| Formula | Space group | Functional | Remark | Result |
|---|---|---|---|---|
| Co2TeO6 | P42/mnm, tetragonal | r2SCAN+U | - | vibrational free energy (50 K) 85 meV/atom; vibrational free energy (100 K) 84 meV/atom; vibrational free energy (200 K) 79 meV/atom; vibrational free energy (298 K) 68 meV/atom; vibrational free energy (600 K) 3 meV/atom; vibrational free energy (1000 K) -137 meV/atom |
| lanthanum bismuth nitride La2BiN | P4/nmm, tetragonal | r2SCAN with spin–orbit coupling | The undoped crystal's own electrons and holes change the coefficient by 10 μV/K or more up to 10²⁰ per cm³ at 300 K, up to 10²⁰ at 600 K and up to 10²¹ at 900 K, and the second set's often at heavier doping and lower temperature too. Those values, of which some even have their sign reversed, hang on the overlap, and on giving electrons and holes the same relaxation time. r2SCAN can close a real gap. HSE06 gives these bands no gap | undoped conductivity over relaxation time (300 K) 14 ×10¹⁸ per Ω m s; undoped conductivity over relaxation time (600 K) 17 ×10¹⁸ per Ω m s; undoped conductivity over relaxation time (900 K) 21 ×10¹⁸ per Ω m s |
| barium hafnium selenide Ba2Hf3Se8 | C2/m, monoclinic | r2SCAN+rVV10 and r2SCAN | - | strongest infrared line 109 cm-1; strongest infrared line's intensity 932 km/mol; total infrared intensity 4057 km/mol; highest polar longitudinal frequency 238 cm-1 |
| Al5C3N | P63/mmc, hexagonal | r²SCAN | - | isochoric specific heat at 298 K 0.787 J/(g K) |
| ZnCl2 | I-42d | r2SCAN+rVV10 and r2SCAN | - | largest longitudinal e 0.18 C/m²; largest longitudinal d 7.2 pC/N; largest shear d 21.1 pC/N; size of hydrostatic d 0.0 pC/N; largest longitudinal g 149 mV m/N; largest thickness coupling k2 1.9 % |
| intermetallic DyCdGa | P-62m, hexagonal | HSE | - | undoped Seebeck coefficient (a, 300 K) -5 μV/K; undoped Seebeck coefficient (a, 600 K) -10 μV/K; undoped Seebeck coefficient (a, 900 K) -19 μV/K; undoped Seebeck coefficient (c, 300 K) -15 μV/K; undoped Seebeck coefficient (c, 600 K) -25 μV/K; undoped Seebeck coefficient (c, 900 K) -24 μV/K |
| intermetallic SrAu2 | Imma, orthorhombic | PBEsol with spin–orbit coupling | - | highest phonon energy 18 meV |
| barium niobium oxide Ba3Nb2O7 | I4/mmm, tetragonal | r²SCAN | without LO-TO splitting | top optical phonon 528 cm⁻¹ |